Calculated properties

Q: What does r²SCAN give for an O atom (bonded to 2 In and 2 Zn; 3.68 Å from the defect) at an O vacancy holding one H (charge +1; as H on metal; the missing O was bonded to 1 In, 1 Ga and 1 Zn; nearest metals Ga at 1.5 Å, Zn at 2.4 Å, In at 3.3 Å, Zn at 3.4 Å and Zn at 3.4 Å) in InGaZnO4 (amorphous, low density, 5.24 g/cm³) (remark: not checked against measurements; a learned potential made the glass; without the cell's charged background, about 0.2 eV higher per unit of positive charge; with the core hole its sign may differ)?
A: The ΔE_B(O 1s, initial state) with respect to the pristine-film O average is -0.05 eV and the change in the atom's initial-state O 1s binding energy on introducing the defect is 0.15 eV.

Q: What does r²SCAN give for an O atom (bonded to 1 In, 1 Ga and 1 Zn; 3.89 Å from the defect) at an O vacancy holding one H (charge +1; as H on metal; the missing O was bonded to 1 In and 2 Ga; nearest metals Ga at 1.8 Å, In at 1.9 Å, Ga at 2.2 Å, Ga at 3.6 Å and Ga at 3.7 Å) in amorphous InGaZnO_x (In/Ga/Zn molar ratio 1/2/1) (remark: not checked against measurements; a learned potential made the glass; includes a lasting rearrangement of the glass; without the cell's charged background, about 0.2 eV higher per unit of positive charge; with the core hole its sign may differ)?
A: The ΔE_B(O 1s, initial state) with respect to the pristine-film O average is -0.15 eV and the change in the atom's initial-state O 1s binding energy on introducing the defect is -0.09 eV.

Task: estimate the r²SCAN result for an O atom (bonded to 1 Ga and 3 Zn; 2.84 Å from the defect) at an O vacancy (charge 0; the missing O was bonded to 2 In, 1 Ga and 1 Zn; nearest metals Ga at 1.5 Å, In at 1.9 Å, Zn at 2.0 Å, In at 2.6 Å and Ga at 3.0 Å) in amorphous InGaZnO_x (In/Ga/Zn molar ratio 3/1/2) (remark: not checked against measurements; a learned potential made the glass; with the core hole its sign may differ).
Answer: ΔE_B(O 1s, initial state) with respect to the pristine-film O average -0.11 eV and change in the atom's initial-state O 1s binding energy on introducing the defect 0.11 eV

Q: What does r²SCAN give for an O atom (bonded to 3 Ga; 3.90 Å from the defect) at an O vacancy (charge +2; the missing O was bonded to 3 Ga; nearest metals Ga at 2.1 Å, Ga at 2.1 Å, Ga at 2.3 Å, Ga at 2.7 Å and Ga at 3.1 Å) in Ga2O3 in the amorphous state (remark: not checked against measurements; a learned potential made the glass; without the cell's charged background, about 0.2 eV higher per unit of positive charge; with the core hole its sign may differ)?
A: The ΔE_B(O 1s, initial state) with respect to the pristine-film O average is 0.70 eV and the change in the atom's initial-state O 1s binding energy on introducing the defect is 0.85 eV.

Q: What does r²SCAN give for an O atom (bonded to 2 Ga and 1 Zn; 3.31 Å from the defect) at an O vacancy holding two H (charge 0; as two H on metals; the missing O was bonded to 3 Ga; nearest metals Ga at 1.9 Å, Ga at 2.0 Å, Ga at 2.4 Å, Ga at 3.3 Å and Ga at 3.4 Å) in amorphous Ga-Zn mixed oxide with a molar Ga-to-Zn ratio of 2:1 (remark: not checked against measurements; a learned potential made the glass; with the core hole its sign may differ)?
A: The ΔE_B(O 1s, initial state) with respect to the pristine-film O average is -0.59 eV and the change in the atom's initial-state O 1s binding energy on introducing the defect is -0.06 eV.

Q: What does r²SCAN give for an O atom (bonded to 2 In and 2 Zn; to 2 In and 1 Zn without the defect; 3.62 Å from the defect) at an O vacancy holding one H (charge -1; as H on metal; the missing O was bonded to 1 In and 2 Ga; nearest metals Zn at 1.7 Å, In at 1.8 Å, In at 2.3 Å, In at 2.4 Å and Ga at 3.5 Å) in amorphous In-Ga-Zn oxide (In:Ga:Zn = 4:1:1) (remark: not checked against measurements; a learned potential made the glass; metals trap two of the electrons, and in HSE06 such forms are almost never as stable as charge +1; without the cell's charged background, about 0.2 eV higher per unit of positive charge; with the core hole its sign may differ)?
A: The ΔE_B(O 1s, initial state) with respect to the pristine-film O average is 0.13 eV and the change in the atom's initial-state O 1s binding energy on introducing the defect is 0.09 eV.

Task: estimate the r²SCAN result for an O atom (bonded to 3 In and 1 Ga; to 3 In without the defect; 2.63 Å from the defect) at interstitial H (charge -1; as a hydroxyl; nearest metals Ga at 2.4 Å, Zn at 2.5 Å, Ga at 2.8 Å, Ga at 2.9 Å and In at 3.0 Å) in amorphous InGaZnO_x (In/Ga/Zn molar ratio 4/2/3) (remark: not checked against measurements; a learned potential made the glass; it may ionize in a larger cell; metals trap two of the electrons, and in HSE06 such forms are almost never as stable as charge +1; includes a lasting rearrangement of the glass; without the cell's charged background, about 0.2 eV higher per unit of positive charge; with the core hole its sign may differ).
Answer: ΔE_B(O 1s, initial state) with respect to the pristine-film O average -0.34 eV and change in the atom's initial-state O 1s binding energy on introducing the defect 0.03 eV

Q: What does r²SCAN give for an O atom (bonded to 1 In, 1 Ga and 1 Zn; 2.93 Å from the defect) at interstitial H (charge -1; as H on metal; nearest metals Zn at 1.6 Å, Zn at 1.7 Å, In at 2.6 Å, Ga at 2.9 Å and Zn at 3.2 Å) in amorphous In-Ga-Zn oxide (In:Ga:Zn = 2:1:1) (remark: not checked against measurements; a learned potential made the glass; usually not the lowest form at this charge; includes a lasting rearrangement of the glass; without the cell's charged background, about 0.2 eV higher per unit of positive charge; with the core hole its sign may differ)?
A: The ΔE_B(O 1s, initial state) with respect to the pristine-film O average is 0.00 eV and the change in the atom's initial-state O 1s binding energy on introducing the defect is -0.14 eV.

Q: What does r²SCAN give for an O atom (bonded to 2 In and 1 Ga; to 2 In and 2 Ga without the defect; 2.65 Å from the defect) at an O vacancy holding one H (charge +1; as H on metal; the missing O was bonded to 2 In and 1 Ga; nearest metals Ga at 1.7 Å, In at 2.1 Å, In at 2.8 Å, Ga at 3.1 Å and Ga at 3.2 Å) in amorphous In-Ga mixed oxide with a molar In-to-Ga ratio of 1:1 (remark: not checked against measurements; a learned potential made the glass; without the cell's charged background, about 0.2 eV higher per unit of positive charge; with the core hole its sign may differ)?
A: The ΔE_B(O 1s, initial state) with respect to the pristine-film O average is -0.36 eV and the change in the atom's initial-state O 1s binding energy on introducing the defect is -0.18 eV.

Q: What does r²SCAN give for an O atom (bonded to 1 In and 2 Ga; 3.03 Å from the defect) at an O vacancy holding one H (charge -1; as H on metal; the missing O was bonded to 2 In and 1 Ga; nearest metals Ga at 1.8 Å, In at 1.8 Å, In at 2.0 Å, Ga at 3.2 Å and Ga at 3.2 Å) in amorphous InGaZnO_x (In/Ga/Zn molar ratio 1/3/2) (remark: not checked against measurements; a learned potential made the glass; it may ionize in a larger cell; metals trap two of the electrons, and in HSE06 such forms are almost never as stable as charge +1; without the cell's charged background, about 0.2 eV higher per unit of positive charge; with the core hole its sign may differ)?
A: The ΔE_B(O 1s, initial state) with respect to the pristine-film O average is -0.10 eV and the change in the atom's initial-state O 1s binding energy on introducing the defect is -0.23 eV.

Q: What does r²SCAN give for an O atom (bonded to 2 Ga and 1 Zn; 3.08 Å from the defect) at an O vacancy holding two H (charge +2; as one H on metal and a hydroxyl; the missing O was bonded to 1 Ga and 3 Zn; nearest metals Ga at 1.8 Å, Zn at 2.1 Å, Zn at 2.3 Å, Zn at 2.8 Å and Zn at 3.3 Å) in amorphous In-Ga-Zn oxide (In:Ga:Zn = 1:3:6) (remark: not checked against measurements; a learned potential made the glass; the structure isn't a minimum in HSE06; without the cell's charged background, about 0.2 eV higher per unit of positive charge; with the core hole its sign may differ)?
A: The ΔE_B(O 1s, initial state) with respect to the pristine-film O average is 0.21 eV and the change in the atom's initial-state O 1s binding energy on introducing the defect is 0.20 eV.

Q: What does r²SCAN give for an O atom (bonded to 1 Ga and 3 Zn; 2.82 Å from the defect) at an O vacancy (charge 0; the missing O was bonded to 1 Ga and 2 Zn; nearest metals Zn at 1.4 Å, Ga at 1.5 Å, Zn at 2.2 Å, Ga at 3.2 Å and Ga at 3.5 Å) in amorphous Ga-Zn mixed oxide with a molar Ga-to-Zn ratio of 1:2 (remark: not checked against measurements; a learned potential made the glass; with the core hole its sign may differ)?
A: The ΔE_B(O 1s, initial state) with respect to the pristine-film O average is 0.35 eV and the change in the atom's initial-state O 1s binding energy on introducing the defect is 0.11 eV.

Task: estimate the r²SCAN result for an O atom (bonded to 2 In and 1 Ga; 3.97 Å from the defect) at interstitial H (charge -1; as a hydroxyl; nearest metals In at 2.7 Å, In at 2.7 Å, In at 2.7 Å, In at 2.8 Å and In at 2.9 Å) in amorphous In-Ga mixed oxide with a molar In-to-Ga ratio of 3:1 (remark: not checked against measurements; a learned potential made the glass; it may ionize in a larger cell; metals trap two of the electrons, and in HSE06 such forms are almost never as stable as charge +1; without the cell's charged background, about 0.2 eV higher per unit of positive charge; with the core hole its sign may differ).
Answer: ΔE_B(O 1s, initial state) with respect to the pristine-film O average 0.02 eV and change in the atom's initial-state O 1s binding energy on introducing the defect 0.19 eV

Q: What does r²SCAN give for an O atom (bonded to 2 In and 2 Zn; 3.40 Å from the defect) at interstitial H (charge -1; as a hydroxyl; nearest metals Zn at 2.4 Å, Zn at 2.6 Å, Zn at 2.7 Å, Zn at 2.7 Å and Zn at 2.9 Å) in amorphous In-Zn mixed oxide with a molar In-to-Zn ratio of 1:1 (remark: not checked against measurements; a learned potential made the glass; it may ionize in a larger cell; metals trap two of the electrons, and in HSE06 such forms are almost never as stable as charge +1; includes a lasting rearrangement of the glass; without the cell's charged background, about 0.2 eV higher per unit of positive charge; with the core hole its sign may differ)?
A: The ΔE_B(O 1s, initial state) with respect to the pristine-film O average is -0.34 eV and the change in the atom's initial-state O 1s binding energy on introducing the defect is -0.19 eV.

Q: What does r²SCAN give for an O atom (bonded to 2 Ga and 1 Zn; 3.94 Å from the defect) at interstitial H (charge -1; as a hydroxyl; nearest metals Zn at 2.6 Å, Zn at 2.6 Å, Ga at 2.6 Å, Ga at 2.6 Å and In at 2.9 Å) in amorphous InGaZnO_x (In/Ga/Zn molar ratio 1/1/2) (remark: not checked against measurements; a learned potential made the glass; metals trap two of the electrons, and in HSE06 such forms are almost never as stable as charge +1; includes a lasting rearrangement of the glass; without the cell's charged background, about 0.2 eV higher per unit of positive charge; with the core hole its sign may differ)?
A: The ΔE_B(O 1s, initial state) with respect to the pristine-film O average is 0.26 eV and the change in the atom's initial-state O 1s binding energy on introducing the defect is 0.01 eV.

Q: What does r²SCAN give for an O atom (bonded to 3 In and 1 Ga; 3.79 Å from the defect) at interstitial H (charge -1; as H on metal; nearest metals Zn at 1.9 Å, In at 1.9 Å, In at 2.1 Å, In at 3.2 Å and In at 3.3 Å) in amorphous In-Ga-Zn oxide (In:Ga:Zn = 2:2:1) (remark: not checked against measurements; a learned potential made the glass; usually not the lowest form at this charge; without the cell's charged background, about 0.2 eV higher per unit of positive charge; with the core hole its sign may differ)?
A: The ΔE_B(O 1s, initial state) with respect to the pristine-film O average is 0.39 eV and the change in the atom's initial-state O 1s binding energy on introducing the defect is -0.13 eV.

Task: estimate the r²SCAN result for an O atom (bonded to 2 In and 2 Zn; 2.84 Å from the defect) at interstitial H (charge +1; as a hydroxyl; nearest metals Zn at 2.5 Å, Zn at 2.6 Å, In at 2.6 Å, In at 2.6 Å and Zn at 2.8 Å) in amorphous In-Zn mixed oxide with a molar In-to-Zn ratio of 1:2 (remark: not checked against measurements; a learned potential made the glass; without the cell's charged background, about 0.2 eV higher per unit of positive charge; with the core hole its sign may differ).
Answer: ΔE_B(O 1s, initial state) with respect to the pristine-film O average 0.23 eV and change in the atom's initial-state O 1s binding energy on introducing the defect 0.08 eV

Q: What does r²SCAN give for an O atom (bonded to 2 Ga and 2 Zn; 3.01 Å from the defect) at interstitial H (charge +1; as a hydroxyl; nearest metals Zn at 2.4 Å, Ga at 2.6 Å, Ga at 2.6 Å, Zn at 2.8 Å and Zn at 2.8 Å) in amorphous Ga-Zn mixed oxide with a molar Ga-to-Zn ratio of 5:1 (remark: not checked against measurements; a learned potential made the glass; without the cell's charged background, about 0.2 eV higher per unit of positive charge; with the core hole its sign may differ)?
A: The ΔE_B(O 1s, initial state) with respect to the pristine-film O average is 0.61 eV and the change in the atom's initial-state O 1s binding energy on introducing the defect is 0.16 eV.

Q: What does r²SCAN give for an O atom (bonded to 2 In and 2 Zn; 3.28 Å from the defect) at an O vacancy (charge +2; the missing O was bonded to 3 In and 1 Zn; nearest metals Zn at 1.7 Å, In at 2.6 Å, In at 2.7 Å, In at 2.8 Å and Zn at 3.2 Å) in amorphous In-Zn mixed oxide with a molar In-to-Zn ratio of 1:3 (remark: not checked against measurements; a learned potential made the glass; includes a lasting rearrangement of the glass; without the cell's charged background, about 0.2 eV higher per unit of positive charge; with the core hole its sign may differ)?
A: The ΔE_B(O 1s, initial state) with respect to the pristine-film O average is -0.02 eV and the change in the atom's initial-state O 1s binding energy on introducing the defect is 0.03 eV.

Task: estimate the r²SCAN result for an O atom (bonded to 3 In and 1 Zn; to 4 In and 1 Zn without the defect; 3.54 Å from the defect) at an O vacancy (charge 0; the missing O was bonded to 4 In; nearest metals In at 1.5 Å, In at 2.1 Å, In at 2.2 Å, In at 2.6 Å and Zn at 3.7 Å) in amorphous In-Ga-Zn oxide (In:Ga:Zn = 5:1:6) (remark: not checked against measurements; a learned potential made the glass; with the core hole its sign may differ).
Answer: ΔE_B(O 1s, initial state) with respect to the pristine-film O average -0.22 eV and change in the atom's initial-state O 1s binding energy on introducing the defect -0.25 eV

Q: What does r²SCAN give for an O atom (neighbours In at 2.12 Å (which has 6 O), In at 2.19 Å (6 O), In at 2.22 Å (6 O), In at 2.30 Å (6 O); 2.67 Å from the defect) at interstitial H (charge -1; as H on metal; nearest metals In at 1.8 Å, In at 2.0 Å, In at 2.2 Å, In at 3.0 Å and In at 3.4 Å) in In2O3 in the amorphous state (remark: not checked against measurements; a learned potential made the glass; usually not the lowest form at this charge; includes a lasting rearrangement of the glass; without the cell's charged background, about 0.2 eV higher per unit of positive charge; with the core hole its sign may differ)?
A: The ΔE_B(O 1s, initial state) with respect to the pristine-film O average is -0.05 eV and the change in the atom's initial-state O 1s binding energy on introducing the defect is -0.35 eV.

Task: estimate the r²SCAN result for an O atom (bonded to 3 In and 1 Ga; 2.69 Å from the defect) at an O vacancy (charge +2; the missing O was bonded to 2 In, 1 Ga and 1 Zn; nearest metals Ga at 2.1 Å, Zn at 2.4 Å, In at 2.4 Å, In at 2.6 Å and Ga at 3.2 Å) in amorphous InGaZnO_x (In/Ga/Zn molar ratio 2/1/2) (remark: not checked against measurements; a learned potential made the glass; without the cell's charged background, about 0.2 eV higher per unit of positive charge; with the core hole its sign may differ).
Answer: ΔE_B(O 1s, initial state) with respect to the pristine-film O average 0.69 eV and change in the atom's initial-state O 1s binding energy on introducing the defect 0.59 eV

Q: What does r²SCAN give for an O atom (bonded to 3 Ga; 2.92 Å from the defect) (the lower in shift of 2 such) at an O vacancy holding two H (charge +2; as one H on metal and a hydroxyl; the missing O was bonded to 1 In and 2 Ga; nearest metals Ga at 1.8 Å, In at 2.1 Å, Ga at 2.2 Å, In at 3.3 Å and Ga at 3.6 Å) in amorphous In-Ga oxide (In:Ga = 1:2) (remark: not checked against measurements; a learned potential made the glass; the structure isn't a minimum in HSE06; without the cell's charged background, about 0.2 eV higher per unit of positive charge; with the core hole its sign may differ)?
A: The ΔE_B(O 1s, initial state) with respect to the pristine-film O average is 0.42 eV and the change in the atom's initial-state O 1s binding energy on introducing the defect is 0.15 eV.

Task: estimate the r²SCAN result for an O atom (bonded to 4 In; 3.21 Å from the defect) at an O vacancy (charge +2; the missing O was bonded to 2 In and 1 Zn; nearest metals Zn at 2.0 Å, In at 2.4 Å, In at 2.5 Å, In at 3.4 Å and In at 3.5 Å) in amorphous InGaZnO_x (In/Ga/Zn molar ratio 5/1/3) (remark: not checked against measurements; a learned potential made the glass; without the cell's charged background, about 0.2 eV higher per unit of positive charge; with the core hole its sign may differ).
Answer: ΔE_B(O 1s, initial state) with respect to the pristine-film O average -0.17 eV and change in the atom's initial-state O 1s binding energy on introducing the defect 0.02 eV

Task: estimate the r²SCAN result for an O atom (neighbours Zn at 1.84 Å (which has 3 O), Zn at 1.96 Å (4 O), Zn at 1.99 Å (3 O), Zn at 2.03 Å (4 O); 1.88 Å from the defect) at an O vacancy (charge 0; the missing O was bonded to 1 In and 4 Zn; nearest metals Zn at 1.7 Å, Zn at 1.7 Å, In at 2.3 Å, Zn at 2.3 Å and Zn at 2.4 Å) in amorphous In-Zn mixed oxide with a molar In-to-Zn ratio of 1:5 (remark: not checked against measurements; a learned potential made the glass; it may ionize in a larger cell; with the core hole its sign may differ).
Answer: ΔE_B(O 1s, initial state) with respect to the pristine-film O average 0.24 eV and change in the atom's initial-state O 1s binding energy on introducing the defect 0.52 eV

Q: What does r²SCAN give for an O atom (bonded to 1 Ga and 2 Zn; 3.43 Å from the defect) at interstitial H (charge -1; as a hydroxyl; nearest metals Zn at 2.2 Å, Ga at 2.3 Å, Zn at 2.5 Å, Zn at 2.6 Å and Zn at 2.7 Å) in amorphous Ga-Zn oxide (Ga:Zn = 1:5) (remark: not checked against measurements; a learned potential made the glass; metals trap two of the electrons, and in HSE06 such forms are almost never as stable as charge +1; includes a lasting rearrangement of the glass; without the cell's charged background, about 0.2 eV higher per unit of positive charge; with the core hole its sign may differ)?
A: The ΔE_B(O 1s, initial state) with respect to the pristine-film O average is -0.35 eV and the change in the atom's initial-state O 1s binding energy on introducing the defect is 0.14 eV.

Q: What does r²SCAN give for an O atom (bonded to 2 Ga and 1 Zn; to 2 Ga and 2 Zn without the defect; 3.19 Å from the defect) at interstitial H (charge -1; as a hydroxyl; nearest metals Ga at 2.5 Å, Ga at 2.5 Å, Zn at 2.5 Å, Zn at 2.6 Å and Zn at 2.8 Å) in amorphous Ga-Zn oxide (Ga:Zn = 1:1) (remark: not checked against measurements; a learned potential made the glass; metals trap two of the electrons, and in HSE06 such forms are almost never as stable as charge +1; without the cell's charged background, about 0.2 eV higher per unit of positive charge; with the core hole its sign may differ)?
A: The ΔE_B(O 1s, initial state) with respect to the pristine-film O average is 0.26 eV and the change in the atom's initial-state O 1s binding energy on introducing the defect is 0.14 eV.

Q: What does r²SCAN give for an O atom (bonded to 1 In, 2 Ga and 1 Zn; to 2 Ga and 1 Zn without the defect; 2.78 Å from the defect) at interstitial H (charge -1; as a hydroxyl; nearest metals Ga at 2.4 Å, Zn at 2.6 Å, In at 2.7 Å, Ga at 2.8 Å and In at 2.9 Å) in amorphous InGaZnO_x (In/Ga/Zn molar ratio 3/2/1) (remark: not checked against measurements; a learned potential made the glass; it may ionize in a larger cell; metals trap two of the electrons, and in HSE06 such forms are almost never as stable as charge +1; without the cell's charged background, about 0.2 eV higher per unit of positive charge; with the core hole its sign may differ)?
A: The ΔE_B(O 1s, initial state) with respect to the pristine-film O average is 0.17 eV and the change in the atom's initial-state O 1s binding energy on introducing the defect is 0.60 eV.

Task: estimate the r²SCAN result for an O atom (neighbours In at 2.17 Å (which has 5 O), In at 2.18 Å (7 O), In at 2.23 Å (5 O), In at 2.32 Å (6 O); 2.79 Å from the defect) at an O vacancy holding one H (charge +1; as H on metal; the missing O was bonded to 3 In; nearest metals In at 2.1 Å, In at 2.2 Å, In at 2.3 Å, In at 3.5 Å and In at 3.8 Å) in amorphous In-Ga-Zn oxide (In:Ga:Zn = 10:1:1) (remark: not checked against measurements; a learned potential made the glass; without the cell's charged background, about 0.2 eV higher per unit of positive charge; with the core hole its sign may differ).
Answer: ΔE_B(O 1s, initial state) with respect to the pristine-film O average 0.32 eV and change in the atom's initial-state O 1s binding energy on introducing the defect 0.40 eV